{"formula": "InGaZnO4 (R3m) with Pb on 6.25% of the Zn sites (7.7×10²⁰ cm⁻³)", "case": "crystal with Ga and Zn in separate layers, periodic array of neutral dopants, at the undoped r2SCAN lattice, site symmetry m, no spin-orbit coupling", "xc": "r2SCAN", "remark": "not checked against measurements", "computed ⟨E⟩ − E_VBM of the Pb s gap level [eV]": 1.23, "computed Pb-s impurity band bottom relative to EV [eV]": 1.19, "computed upper limit of the Pb s impurity level in the bandgap, referenced to the VBM [eV]": 1.26, "filled fraction of the Pb s in-gap level [%]": 100, "Pb-atom weight of the Pb s gap level [%]": 27}